Simulation summary

Calculations on a nitrogen interstitial defect in monoclinic hafnium oxide (charge +2, spin 1/2, about C1 symmetry, nucleus: O with 4 Hf at 2.08 to 2.26 Å, 2.42 Å from the atom with the most spin) with DD-PBE0 on HSE06 geometries yield a ¹⁷O hyperfine coupling (A_xx + A_yy + A_zz)/3 of -12.6 MHz, an anisotropic part b of the ¹⁷O hyperfine interaction (A∥ = a_iso + 2b) of -3.58 MHz, an eQV_zz/h at the ¹⁷O nucleus of -1.16 MHz and a site spin magnetisation (Voronoi-cell integration) of 0.020 electrons. Calculations on a single Au adatom on uncoated GaN(10-10) with transition-state theory on HSE06//r2SCAN+rVV10 with r2SCAN+rVV10's prefactor (remark: the same calculation in r2SCAN+rVV10 missed its lab check on barriers) yield an adatom hop rate per path along the easy diffusion direction at 25 °C of 390000 s⁻¹, an adatom hop rate per path along the easy diffusion direction at 100 °C of 1.1e+07 s⁻¹, an adatom hop rate per path along the easy diffusion direction at 250 °C of 4.5e+08 s⁻¹ and an adatom hop rate per path along the easy diffusion direction at 400 °C of 3.6e+09 s⁻¹. With r2SCAN+rVV10, we obtain for MoO₂Cl₂ adsorbate on a bare β-Ga₂O₃(010) slab (non-dissociative adsorption, θ = 0.73 nm⁻²) (remark: the surface is metastable, as it has a lower form; at best metastable, as a reacted form is lower in r2SCAN+rVV10) a total Bader charge summed over the adsorbate atoms, net of nuclear charge of -0.12 e and an adsorption-induced vacuum level shift of 0.44 eV. Calculations on the reaction C2H3O2* + H2O → AcOH + OH* at a full inhibitor layer of acetic acid (bound by AcOH + OH* → C2H3O2* + H2O; 4.5 per nm²) on hydroxylated (-111) surface of monoclinic ZrO₂, with 4.5 bridging OH groups per nm² (A = 1.33 nm², P = 10 Pa) with transition-state theory on r2SCAN+rVV10 (remark: this method missed its lab check on layers' densities and losses; a higher saddle may lie on the way; the loss may only thin the layer; the saddle may be that of another motion) yield a log10 of the net rate per site in s⁻¹ at 150 °C, ignoring competing reactions of -8.4, a log10 of the net rate per site in s⁻¹ at 250 °C, ignoring competing reactions of -4.2, a log10 of the net rate per site in s⁻¹ at 350 °C, ignoring competing reactions of -2.4 and a log10 of the net rate per site in s⁻¹ at 450 °C, ignoring competing reactions of -1.3.